First-principles data

Formula, Space group, Case, Method, Result
CuNi3O4, Cmmm, -, r²SCAN+U+rVV10, formation energy -1.09 eV/atom
Mg₂₄Y₅, No. 217, (110) face, DFT-r2SCAN, work function 3.45 eV
Cr₂VC₂, No. 63, -, DFT-r2SCAN, formation energy -0.17 eV/atom
BiGeTe₃, No. 148, "(0001) face, slab: large", the study of adsorption in HSE06 (starting from r²SCAN+rVV10's structures), adsorption energy of CO by HSE06 0.00 eV